DFT results

We ran LDA on r2SCAN+rVV10 geometries on a freestanding Hf₀.₅Zr₀.₅O₂ membrane with (101) faces and 8 cation layers, derived from the polar oIII polymorph (Pca2_1) (polar axis c, Hf and Zr in alternate planes, with 1 × (O replaced by NH) on each face per 37 Å² cell) (remark: not checked against measurements) and found that its energy of the crystal that it was cut from relative to the bulk monoclinic (P21/c) phase is 43.3 meV per cation.
We ran PBEsol on HSE06 geometries on an oxygen divacancy (VO–VO) in HfSiO₄ [I4₁/amd] (charge +1, spin 1/2, about C2v symmetry, nucleus: O with 1 Si at 1.66 Å and 2 Hf at 2.13 to 2.28 Å, 1.66 Å from the atom with the most spin, mean of 2 alike) and found that its isotropic ¹⁷O hyperfine coupling a is -0.38 MHz, its axial ¹⁷O hyperfine coupling b (A∥ = a + 2b) is -5.17 MHz, its quadrupole coupling eQVzz/h of ¹⁷O is -2.45 MHz and its net spin on the atom (in its Voronoi cell) is 0.032 electrons.
We ran r2SCAN+rVV10 on a single W adatom on free-standing pristine monolayer h-BN under 4% biaxial tensile strain (at the transition state for passing through) and found that its deformation energy of the sheet is 11.18 eV.
We ran rev-vdW-DF2 with spin-orbit coupling on a rhombohedral-stacked MoS₂ bilayer in the AbA BcB configuration (at -1% biaxial strain, sites lettered from the bottom, anions in capitals) (remark: not checked against measurements) and found that its splitting of the top two valence bands at K is 64 meV and its mean electrostatic potential at the upper layer's atoms minus the lower's is -56.9 mV.
When Ir(211) bearing a Cp adlayer (1.82 nm² cell) is calculated with rev-vdW-DF2, the work function (2.2 per nm²) is 3.96 eV, the mean Bader charge per adsorbate (2.2 per nm²) is -0.19 e, the work function (2.7 per nm²) is 3.82 eV, the mean Bader charge per adsorbate (2.7 per nm²) is -0.25 e, the work function (3.3 per nm²) is 3.64 eV and the mean Bader charge per adsorbate (3.3 per nm²) is -0.30 e.
When bis(cyclopentadienyl)dihydridomolybdenum adsorbed on a full inhibitor layer of (dimethylamino)trimethylsilane (bound by SiMe3(NMe2) + H* → SiC3H9* + C2H7N; 2.8 per nm²) on amorphous SiO2 with 4.1 OH per nm² (1.45 nm² cell, gas at 10 Pa) is calculated with transition-state theory on optB88-vdW//r2SCAN+rVV10 (remark: not checked against measurements; one patch of a glass that a learned potential made; the slab has a lower form; with estimated vibrations), the log10 of the equilibrium fractional coverage by the intact molecule, ignoring reactions (250 °C) is -6.3.
We ran HSE06 on r2SCAN geometries on a Zn atom (bonded to 4 O; 2.64 Å from the defect) at interstitial H (charge +1; as a hydroxyl; nearest metals Zn at 2.4 Å, Zn at 2.5 Å, Zn at 2.5 Å, Zn at 2.6 Å and Ga at 2.8 Å) in amorphous In-Ga-Zn oxide (In:Ga:Zn = 1:3:6) (remark: such values missed their lab check; a learned potential made the glass) and found that its quadrupole coupling C_Q of ⁶⁷Zn is 29.0 MHz.
When a single Mo adatom at a close-packed step, with Al in every second site of its edge, of Mo(110) is calculated with DFT-PBEsol (remark: the adatom is metastable, as it's lower once it enters or rearranges the surface; the added element's arrangement is assumed), the energy at the step's foot relative to the terrace is -0.710 eV.
We ran r2SCAN+rVV10//rev-vdW-DF2 on the reaction CoCp(CO)2* → CoCp(CO)* + CO* on Co(0001) (remark: this method puts whole depositions too far uphill; its magnetic state may differ from rev-vdW-DF2's) and found that its reaction energy (each species adsorbed separately) is -0.15 eV.
We ran r2SCAN on r2SCAN+rVV10 geometries on an N atom (in C6H18HfN3; bonded to 2 C and Hf; accepting an H bond from O; one of 3 alike) of the adsorbed product of the step O-H* + Hf(NMe2)4 → O-Hf(NMe2)3* + HNMe2 on bixbyite-phase In₂O₃(111) after hydroxylation, with 3.4 OH/nm² in bridging positions (coverage 0.56 per nm²) (remark: the product may have lower forms) and found that its Bader charge of N (ground state) is -1.29 e, its Bader charge of N (with the core hole, counting its charge) is -1.21 e, its adsorbate's gain of Bader electrons with the core hole (which overstates the charge transfer) is 0.19 and its range of the initial-state N 1s shifts over the like atoms (highest less lowest) is 0.12 eV.
When a N interstitial (Nᵢ) in ScAl₂ [Fd-3m] is calculated with r2SCAN + defect scattering theory (remark: not checked against measurements), the residual resistivity in the dilute limit is 24.7 μΩ cm per at.%.
We ran ωB97M-V/SMD//B3LYP-D4 on the aqueous cleavage of the Mo-O bond of MoO2(OH)-OMoO2OH (a cluster model of MoO3) by H2O2 (keeping its O-O bond) (3 further explicit waters, etchant at 1 mol/L, a path on which the metal first binds the new group) (remark: this method missed its lab check; no saddle was found, so a constrained structure stands in for it; includes the metal's uptake of water; the metal may hold too few waters; forms with a further bridge, which can be much lower, were left out) and found that its electronic energy of the first transition state relative to the separated reactants (Mo-O forms) is -42.3 kJ/mol.
We ran optB88-vdW//rev-vdW-DF2 on the surface reaction CH₂C(CH₂)CHO(ads) + O(ads) → CH₂C(CH₂)CO(ads) + OH(ads) on Ru(0001) (remark: the same calculation in rev-vdW-DF2 missed its lab check) and found that its activation barrier from the separately adsorbed reactants is 1.66 eV.
When tetragonal HfH₂ (r2SCAN structure) is calculated with DFT (r2SCAN), the ballistic conductance per area (across the (001) plane) is 0.406 ×10¹⁵ S/m², the ballistic conductance per area (across the (100) plane) is 0.403 ×10¹⁵ S/m², the ballistic conductance per area (across the (110) plane) is 0.385 ×10¹⁵ S/m², the ballistic conductance per area (across the (101) plane) is 0.404 ×10¹⁵ S/m² and the ballistic conductance per area (across the (111) plane) is 0.399 ×10¹⁵ S/m².
We ran HSE06 ΔSCF on r2SCAN+rVV10 geometries on a surface Si atom (bonded to 3 Si, and to Hf of the adsorbate; 0.3 Å above the adsorbate-free surface's top heavy atom) beside reacted HfCl4 (split into Cl3Hf (on Si) and Cl (on Si)) on bare Si(111), with adatoms and rest atoms (2×2) (coverage 0.65 per nm²) (remark: its lab check passed, but had no case like this; the real surface's full reconstruction is left out; other products may be lower) and found that its core-level Si 2p3/2 binding energy (from the vacuum level of the adsorbate-free surface, calibrated to one measured line) is 104.56 eV and its core-level Si 2p3/2 binding-energy shift (relative to the substrate's own line) is 0.46 eV.
When the reaction O-H* + O-HfBr3* → (O)2HfBr2* + HBr (later ligand exchange; following O-H* + HfBr4 → O-HfBr3* + HBr; the grafted Hf is bonded to two O and one OH of the surface) on hydroxylated monoclinic-phase HfO₂ (-111), OH site density 2.3 per nm² terminal plus 2.3 per nm² bridging (1.31 nm² cell) is calculated with ωB97M-V//r2SCAN+rVV10 (remark: r2SCAN+rVV10 missed its lab check on barriers; a lower path may exist; other bonds change too; the saddle may be that of another motion), the activation barrier is 2.13 eV, the reverse barrier (from the adsorbed products) is -0.03 eV and the overall barrier (largest rise from any state to a later one, desorption included) is 2.68 eV.
We ran CCSD(T)//ωB97M-V on the gas-phase reaction AlH2I → AlH + HI (remark: not checked against measurements; the saddle lies below the separated products) and found that its activation enthalpy at 298 K (one step) is 252.3 kJ/mol.
When a Br atom occupying a S lattice site (BrS) in 2H-WS₂ [P6₃/mmc] is calculated with r2SCAN+rVV10 with HSE06 band edges (remark: such peaks were too low in GaN; this method missed its lab check on levels), the emission peak if radiative (hole capture at charge 0) is 0.97 eV.
We ran ωB97M-V/SMD//B3LYP-D4 on the aqueous cleavage of the Si-Ge bond of SiH(GeH3)F-GeH3 (a cluster model of SiGe) by water (3 further explicit waters, in pure water, associative path) (remark: this method missed its lab check) and found that its electronic energy of the reactant complex relative to the separated reactants is -28.8 kJ/mol, its electronic energy of the first transition state relative to the separated reactants (Si-O forms and 2 H transfers) is 20.5 kJ/mol, its electronic energy of the first intermediate relative to the separated reactants (adduct) is 19.7 kJ/mol, its electronic energy of the second transition state relative to the separated reactants (Si-Ge breaks) is 29.7 kJ/mol, its electronic energy of the second intermediate relative to the separated reactants (with the bond broken and a new group on the center) is 21.7 kJ/mol and its electronic energy of the third transition state relative to the separated reactants (H transfer) is 25.7 kJ/mol.
We ran rev-vdW-DF2 on P substituting for one Sc atom at a depth of 0.2 Å in Al/Sc-terminated Al₃Sc(111) (P relaxes off the site) and found that its height of P above the clean surface's top atoms is -0.30 Å, its displacement of P from the lattice site is 1.04 Å, its distance from P to the nearest Al is 2.36 Å, its Bader charge of P is -1.93 e and its largest displacement of a host atom is 0.34 Å.
When gaseous RhCl2 (name: rhodium dichloride) is calculated with ωB97M-V//ωB97X-D3(BJ) (remark: not checked against measurements; a ground state's spin is unsure), the adiabatic ionization energy is 10.34 eV.
We ran DD-PBE0 on r2SCAN geometries on one additional Ru atom in an amorphous SiOₓ network with x = 1.5 (charge -1, Fermi level at mid-gap, mean over cells' lowest sites) (remark: not checked against measurements; the glass is a bond-switching model) and found that its solution energy (against a free Ru atom) is -2.31 eV.
We ran r2SCAN+rVV10 on one Sb atom on free-standing graphene with a four-atom hole (one C and its three neighbours) (where it lands, in a periodic sheet of 68 atoms) and found that its work function (on the atom's side) is 4.65 eV.
When a Pbcn ZrO₂ (110) slab in vacuum (3 cation layers) (indexed on a 5.0 × 5.6 × 5.2 Å cell, bare) is calculated with one-shot HSE06 on r2SCAN+rVV10 orbitals and geometries (remark: not checked against measurements; the Pbcn crystal isn't quite a minimum; it may have no barrier to the lower form; only metastable; the k-mesh can miss a band edge), the ionisation energy (mean of both faces) is 7.08 eV, the electron affinity (mean of both faces) is 1.67 eV and the calculated band gap (counting any surface states) is 5.41 eV.
We ran ωB97M-V with measured sublimation enthalpies on the reaction Ni(Me-amd)2(g) + H2(g) → Ni(s) + 2 HMe-amd(g) (HMe-amd: N,N'-dimethylacetamidine, Me-amd: N,N'-dimethylacetamidinate) (remark: this method missed its lab check) and found that its reaction enthalpy at 298 K is -1.57 eV.
When a Zn atom (neighbours O at 1.93, 1.94 and 1.99 Å; H at 1.72 and 1.90 Å; nearest metal Ga at 2.91 Å; 1.72 Å from the defect) at an O vacancy holding two H (charge 0; as two H on metals; the missing O was bonded to 2 In and 2 Zn; nearest metals Zn at 1.8 Å, In at 2.2 Å, In at 2.4 Å, Zn at 3.0 Å and Ga at 3.4 Å) in amorphous oxide with a metal composition of In:Ga:Zn = 1:1:2 is calculated with DFT (r2SCAN) (remark: not checked against measurements; a learned potential made the glass; with the core hole its sign may differ), the initial-state Zn 1s binding-energy shift (relative to its element's mean in the defect-free film) is 0.03 eV and the initial-state Zn 1s binding-energy shift (relative to the same atom without the defect) is 0.63 eV.
When the gas-phase ion-pair formation e⁻ + Nb(NtBu) → Nb⁻ + NtBu⁺ (rearranged) + e⁻ is calculated with B2GP-PLYP-D3(BJ)//ωB97X-D3(BJ) (remark: not checked against measurements; an atom's spin-orbit lowering may be too small), the thermochemical threshold energy at 0 K is 10.92 eV.
We ran DFT (r2SCAN) on La3Ru8B6 [Fmmm] (r2SCAN structure, axes a < b < c) and found that its ballistic conductance per area (across the (001) plane) is 0.386 ×10¹⁵ S/m², its ballistic conductance per area (across the (100) plane) is 0.570 ×10¹⁵ S/m², its ballistic conductance per area (across the (010) plane) is 0.386 ×10¹⁵ S/m², its ballistic conductance per area (across the (110) plane) is 0.547 ×10¹⁵ S/m², its ballistic conductance per area (across the (101) plane) is 0.564 ×10¹⁵ S/m² and its ballistic conductance per area (across the (011) plane) is 0.417 ×10¹⁵ S/m².
When the gas-phase reaction SbH2(NEtMe) → SbH2 + NEtMe is calculated with ωB97M(2)//PBE0-D3(BJ) (remark: not checked against measurements), the bond dissociation enthalpy at 298 K is 209.3 kJ/mol.
We ran binary-encounter-Bethe (BEB) theory on Hartree-Fock orbitals with an ωB97M-V threshold on gaseous SnH3(SH) (name: trihydrido(sulfanyl)tin) (remark: not checked against measurements) and found that its total electron-impact ionization cross section at 70 eV is 9.15 Å², its total electron-impact ionization cross section at 100 eV is 8.43 Å², its total electron-impact ionization cross section at 200 eV is 6.16 Å², its total electron-impact ionization cross section at 500 eV is 3.39 Å² and its total electron-impact ionization cross section at 1000 eV is 2.00 Å².
When an In atom (neighbours O at 2.06, 2.11, 2.12, 2.15 and 2.20 Å; nearest metal In at 3.13 Å; 2.78 Å from the defect) at interstitial H (charge 0; as H on metal; nearest metals Zn at 1.7 Å, Zn at 2.4 Å, In at 2.8 Å, In at 3.1 Å and Zn at 3.2 Å) in a-In-Zn-O (cation ratio In:Zn = 2:1) is calculated with LAK on r2SCAN geometries (remark: a learned potential made the glass; the structure isn't a minimum in HSE06; the isotropic part lacks core polarization; this form is never the stable one in HSE06), the isotropic ¹¹⁵In hyperfine coupling is -42.3 MHz, the principal ¹¹⁵In hyperfine value (smallest in size) is -41.3 MHz, the principal ¹¹⁵In hyperfine value (middle in size) is -42.6 MHz and the principal ¹¹⁵In hyperfine value (largest in size) is -43.1 MHz.
When an isolated pair of neutral Cr and Xe atoms (lowest electronic state found, relative to the separate atoms) is calculated with scalar-relativistic CCSD(T) (remark: not checked against measurements), the interaction energy (2 Å apart) is 4.200 eV, the interaction energy (2.2 Å apart) is 1.939 eV, the interaction energy (2.4 Å apart) is 0.891 eV, the interaction energy (2.6 Å apart) is 0.418 eV, the interaction energy (2.8 Å apart) is 0.202 eV and the interaction energy (3 Å apart) is 0.097 eV.